AM05 predicts that the (100) surface plane of Co2Zn2Ga (P4/mbm, tetragonal) (5.9 Å film) (remark: doubtful: it includes the strain energy of another functional's geometry) has a surface energy σ of 2.3 J/m2.
DFT (r2SCAN) gives the (010) surface plane of Ga2Al2PSb3 (Cm, monoclinic) (4.2 Å film) a surface energy σ of 0.5 J/m2.
hybrid DFT (HSE06) predicts that the (001) surface plane of HfNb2Mo8 (C2/m, monoclinic) (6.9 Å film) (remark: doubtful: it includes the strain energy of another functional's geometry) has a surface energy σ of 3.3 J/m2.
MACE-MPA-0 (machine-learned potential) predicts that the (11-20) surface plane of RuCo2PtAl4 (R-3m, rhombohedral) (4.1 Å film) has a surface energy σ of 1.8 J/m2.
DFT-LDA predicts that the (110) surface plane of ScIrCoGa (F-43m, cubic) (8.6 Å film) (remark: doubtful: it includes the strain energy of another functional's geometry) has a surface energy σ of 2.2 J/m2.
DFT (PBEsol) predicts that the (100) surface of Ta2Si (Pnma) (6.7 Å film) has a surface energy σ of 3.4 J/m2.
DFT (r2SCAN) gives the (100) surface plane of BaNi3P2 (C2/m, monoclinic) (19.8 Å film) a surface energy σ of 1.2 J/m2.
r2SCAN+D3(BJ) gives the (100) surface plane of Ga2AlNP2 (I-4m2, tetragonal) (5.5 Å film) a surface energy σ of 1.2 J/m2.
DFT (PBEsol) gives the (11-20) surface plane of barium titanium selenide (P3m1, trigonal) (6.8 Å film) a surface energy σ of 0.0 J/m2.
HISS predicts that the (010) surface of Zn2SeTe (Cm) (8.3 Å film) (remark: doubtful: it includes the strain energy of another functional's geometry) has a surface energy σ of 0.3 J/m2.
DFT (r2SCAN) gives the (010) surface of WP2 (C2/m) (7.9 Å film) a surface energy σ of 1.9 J/m2.
SevenNet-0 (machine-learned potential) gives the (11-20) surface of KAsSeO6 (P312) (7.3 Å film) a surface energy σ of 0.4 J/m2.
DFT (r2SCAN) gives the (10-11) surface plane of Li4CaSb2 (R-3m, rhombohedral) (7.9 Å film) a surface energy σ of 0.6 J/m2.
optB86b-vdW predicts that the (110) surface plane of Co2ZnGe (P4/mmm, tetragonal) (10.0 Å film) (remark: doubtful: it includes the strain energy of another functional's geometry) has a surface energy σ of 1.5 J/m2.
TM gives the (010) surface plane of CaBiO3 (P2_1/c, monoclinic) (12.0 Å film) (remark: doubtful: it includes the strain energy of another functional's geometry) a surface energy σ of 0.8 J/m2.
hybrid DFT (HSE06) gives the (110) surface plane of NbCuAl (I4mm, tetragonal) (12.2 Å film) (remark: doubtful: it includes the strain energy of another functional's geometry) a surface energy σ of 1.9 J/m2.
hybrid DFT (HSE06) predicts that the (10-10) surface plane of KPbBi (P6_3mc, hexagonal) (4.0 Å film) (remark: doubtful: it includes the strain energy of another functional's geometry) has a surface energy σ of 0.3 J/m2.
PET-OMat-S (machine-learned potential) predicts that the (100) surface of CaMnRuSi2 (I-4m2) (6.0 Å film) has a surface energy σ of 1.7 J/m2.
hybrid DFT (HSE06) predicts that the (010) surface plane of WHg2TlF6 (Immm, orthorhombic) (7.8 Å film) (remark: doubtful: it includes the strain energy of another functional's geometry) has a surface energy σ of 0.0 J/m2.
SevenNet-0 (machine-learned potential) gives the (010) surface plane of Ca2Mg3Au2Ga (Cm, monoclinic) (6.5 Å film) a surface energy σ of 0.6 J/m2.
hybrid DFT (HSE06) gives the (001) surface plane of ScTe2 (Immm, orthorhombic) (13.5 Å film) (remark: doubtful: it includes the strain energy of another functional's geometry) a surface energy σ of 1.3 J/m2.
hybrid DFT (HSE06) predicts that the (010) surface of Mg4La2NiAu (Amm2) (11.0 Å film) (remark: doubtful: it includes the strain energy of another functional's geometry) has a surface energy σ of 1.0 J/m2.
hybrid DFT (HSE06) gives the (11-20) surface plane of SrNiAl2 (R3m, rhombohedral) (10.5 Å film) (remark: doubtful: it includes the strain energy of another functional's geometry) a surface energy σ of 1.0 J/m2.
hybrid DFT (HSE06) gives the (110) surface plane of V3W6Cr2 (C2/m, monoclinic) (8.5 Å film) (remark: doubtful: it includes the strain energy of another functional's geometry) a surface energy σ of 3.7 J/m2.
DFT-LDA predicts that the (010) surface plane of GaAlS3 (Pnma, orthorhombic) (3.6 Å film) (remark: doubtful: it includes the strain energy of another functional's geometry) has a surface energy σ of 0.5 J/m2.
r2SCAN+SOC predicts that the (110) surface plane of Ir2ZnGa (P4/mmm, tetragonal) (12.7 Å film) has a surface energy σ of 2.0 J/m2.
EAM (force field) predicts that the (11-20) surface of Ag2Cu7 (R-3) (4.6 Å film) has a surface energy σ of 1.2 J/m2.
EAM (force field) gives the (110) surface plane of FeCo2Pt5Ni2 (P2/m, monoclinic) (4.6 Å film) a surface energy σ of 2.7 J/m2.
HSE12+SOC gives the (010) surface plane of La3Al3Si (Imm2, orthorhombic) (11.0 Å film) (remark: doubtful: it includes the strain energy of another functional's geometry) a surface energy σ of 1.2 J/m2.
HISS gives the (110) surface plane of TiTa2Ru5Al2 (P4/mmm, tetragonal) (8.7 Å film) (remark: doubtful: it includes the strain energy of another functional's geometry) a surface energy σ of 3.0 J/m2.
DFT (r2SCAN) predicts that the (0001) surface plane of niobium digermanide (P6_422, hexagonal) (11.3 Å film) has a surface energy σ of 1.9 J/m2.
DFT (r2SCAN) gives the (110) surface of Mg2La3In4 (C2/m) (9.0 Å film) a surface energy σ of 0.8 J/m2.